DFT-HSE06 gives Ca2Ge3O8 [C2/m] a theoretical band-gap energy of 5.09 eV.
r²SCAN+rVV10 gives rubidium scandium indium selenide (RbScInSe₃) [No. 12] a theoretical band-gap energy of 1.77 eV.
DFT-HSE06 predicts that Be₂B₂O₃ [No. 141] has a theoretical band-gap energy of 0.58 eV.
DFT-HSE06 predicts that Ba₄In₂O₅Cl₄ [No. 123] has a theoretical band-gap energy of 2.70 eV.
DFT-r2SCAN gives scandium manganese silicide (Sc₃Mn₂Si₃) [No. 63] a theoretical band-gap energy of 0.00 eV.
DFT-HSE06 predicts that barium strontium oxide (Ba₃SrO₄) [No. 139] has a theoretical band-gap energy of 3.51 eV.
DFT-PBE predicts that potassium iron hydride (KFeH₃) [No. 194] (no spin) has a theoretical band-gap energy of 0.39 eV.
DFT-HSE06 gives lutetium copper sulfide (Lu₄Cu₆S₉) [No. 2] a theoretical band-gap energy of 2.12 eV.
DFT-r2SCAN predicts that yttrium nickel vanadium oxide (Y₂NiVO₆) [No. 14] has a theoretical band-gap energy of 0.76 eV.
HSE06 with spin-orbit coupling gives chalcopyrite CuAlSe₂ a theoretical band-gap energy of 2.28 eV. Experiment gives it a band gap of 2.71 eV (chalcopyrite).
DFT-HSE06 gives barium strontium titanium oxide (BaSrTiO₄) [No. 63] a theoretical band-gap energy of 5.26 eV.
r²SCAN+rVV10 gives LiMnSb [P4/nmm] a theoretical band-gap energy of 0.77 eV.
DFT-HSE06 gives cesium yttrium iodide (CsYI₃) [No. 194] a theoretical band-gap energy of 0.35 eV.
DFT-HSE06 predicts that Al₂Si₃O₈(OH)₂·H₂O [No. 1] has a theoretical band-gap energy of 7.15 eV.
r²SCAN+U gives CoPO₄ [No. 20] a theoretical band-gap energy of 1.53 eV.
DFT-HSE06 predicts that mercury tin fluoride (HgSnF₈) [No. 65] has a theoretical band-gap energy of 3.07 eV.
DFT-PBE gives Ir9Cu [R-3m] a theoretical band-gap energy of 0.00 eV.
DFT-HSE06 gives rubidium manganese arsenide (RbMn₄As₃) [No. 123] a theoretical band-gap energy of 1.17 eV.
DFT-r2SCAN predicts that radium magnesium arsenide (RaMg₂As₂) [No. 164] has a theoretical band-gap energy of 1.48 eV.
r²SCAN+rVV10 predicts that InCl [P4/nmm] has a theoretical band-gap energy of 1.78 eV.
DFT-HSE06 predicts that sodium silver telluride (NaAgTe) [No. 62] has a theoretical band-gap energy of 1.20 eV.
an optimally tuned hybrid with spin-orbit coupling predicts that rubidium silver bismuth selenide (RbAgBi₂Se₄) [No. 166] has a theoretical band-gap energy of 0.77 eV.
r²SCAN+rVV10 predicts that nickel technetium oxide (NiTcO₃) [No. 148] has a theoretical band-gap energy of 1.50 eV.
r²SCAN+rVV10 gives CsNa₂Bi intermetallic [No. 225] a theoretical band-gap energy of 0.73 eV.